First-principles data

Task: estimate the HSE result for Rb4BiSbCl12 (space group R-3).
Answer: calculated Eg 0.94 eV

Q: What does HSE give for RbInH2 (space group I4/m)?
A: The calculated Eg is 2.02 eV.